With ωB97M-V//ωB97X-D3(BJ), we obtain for the gas-phase protolysis NbCl5 + CH3C(O)OH → Nb(CH3C(O)O)Cl4 + HCl (remark: this method missed its lab check on activation energies) a H(TS) − H(separated reactants) at 298 K on the singlet (S = 0) surface of -10.4 kJ mol⁻¹.
Calculations on an H atom (neighbours Zn at 1.57 Å (which has 3 O), Zn at 1.80 Å (3 O); nearest O at 2.19 and 2.84 Å) at an O vacancy holding one H (charge 0; as H on metal; the missing O was bonded to 2 In and 1 Zn; nearest metals In at 1.9 Å, In at 2.1 Å, Zn at 2.1 Å, Ga at 3.3 Å and Zn at 3.4 Å) in amorphous InGaZnO4 cooled from the melt at 3 K/ps with DFT-r2SCAN (remark: a learned potential made the glass; it may ionize in a larger cell; this form is never the stable one in HSE06) yield a s-like net spin within the atom's PAW radius of 0.020 electrons.